Task: estimate the MACE-MPA-0 (machine-learned potential) result for ordered Mg<sub>0.5</sub>Hg<sub>0.5</sub>S (Pmc2<sub>1</sub>, #26).
Answer: bulk modulus B<sub>0</sub> 51 GPa

Q: What does PBEsol give for PbNaSb (F-43m, #216)?
A: The theoretical band gap E<sub>g</sub> is 0.00 eV.